CsVS2O8 (P-3), neutral H interstitial, 36-atom cell | PBE0-1/3 | calculated energy gap between occupied and unoccupied states 1.768 eV | total spin moment m_s of the cell 7 μ_B | largest on-site spin moment 2.342 μ_B
SrCa₃Pt₈ (Cm, no. 8), Ba(Ca) (next to 1 Ca, 12 Pt and 3 Sr), substituted fraction x = 1/9 | r2SCAN+SOC | density of states within about 0.4 eV of the Fermi energy 0.527 states/eV per atom
Sr₄HgPb₂ (R-3m, no. 166), Lu(Sr) (7-fold site), substituted fraction x = 1/16 | r2SCAN meta-GGA | lattice parameter a 5.669 Å | lattice parameter c 27.90 Å | mean dopant–neighbour distance over the 7 closest atoms 3.310 Å | ΔV_atom/V_atom -1.992 %
BaO₈Cl₂ (Fddd, no. 70), N(O) (2-fold site), substituted fraction x = 1/32 | r2SCAN+D4 | total spin moment m_s of the cell 1 μ_B | largest on-site spin moment 0.487 μ_B